crystal	space group	case	functional	remark	result
Rb2KTeH	P4/mmm	Bi substituting for Te, 1 in 8	HSE06	-	lattice constant a 5.633 Å; lattice constant c 5.443 Å; mean distance from the doped site to its 12 nearest neighbours 3.981 Å; change in volume per atom 1.208 %
CuInTe2	I-42d	Si substituting for In, 1 in 8	LDA	doubtful: it includes the strain energy of another functional's geometry	substitution energy 1.55 eV
RbPS3 (110)	Immm, #71	21.4 Å thick film	HSE06	-	computed band gap 3.01 eV
iron (Fe)	Fm-3m, #225	-	PBEsol+DMFT	-	largest lasting moment of a d shell in the paramagnet 0.595 μB; largest instantaneous moment of a d shell 1.908 μB; mass enhancement of the quasiparticles 1.873
IrRh2Ni5	I4/mmm, #139	neutral Rh_{Ir}, 32-atom simulation cell	r2SCAN	-	mean outward shift of the defect site's first shell of neighbours 0.001 Å; largest shift of a host atom 0.013 Å
FrRhF6 (11-20)	R-3, #148	4.0 Å thick film	r2SCAN	-	electron affinity 7.21 eV
2H-tantalum diselenide	P63/mmc, #194	Te_{Ta}, 1 in every 8 substituted	r2SCAN	doubtful: it includes the strain energy of another functional's geometry	substitution energy 4.07 eV
Ti5Cu	Cmmm	(100) surface, 8.0 Å film	PBEsol	-	surface energy 1.91 J/m²
ScSi2TaO8	I-4m2, #119	-	GW (G₀W₀@PBE)	-	computed band gap 5.58 eV
SrAuAl	Pnma, #62	-	PBEsol	-	volume 23.0 Å³ per atom
Ca3Cu4Ga4	I-43m, #217	Pt_{Cu}, 1 in every 16 substituted	r2SCAN	-	lattice constant a 7.487 Å; mean distance from the doped site to its 7 nearest neighbours 2.611 Å; change in volume per atom 0.614 %
KMnF2Cl2	C2/m, #12	-	DD-RSH-CAM	not the ground state	computed widest gap near the Fermi level 5.480 eV; computed gap between filled and empty levels 5.480 eV; largest spin moment on one atom 3.545 μB
orthorhombic cadmium stannate	-	Si_{O} (5-fold site), 1 in every 16 substituted	r2SCAN-L	doubtful: the moment doesn't fit the electron count, so bands are partly filled on this k-mesh	net spin moment of the cell 1.5 μB; largest spin moment on one atom 0.291 μB
lutetium tantalate (LuTaO4)	P2/c, #13	-	HSE06	-	computed widest gap near the Fermi level 6.084 eV; computed gap between filled and empty levels 6.084 eV
Al4Hf2ZrC6	R3m	Pb substituting for Al (site 3 of 4), 1 in 16	HSE03	-	density of states within about 0.4 eV of the Fermi level 0.082 states/eV per atom
CaO4Cl2	-	2D slab	r2SCAN+rVV10	-	electron affinity 1.60 eV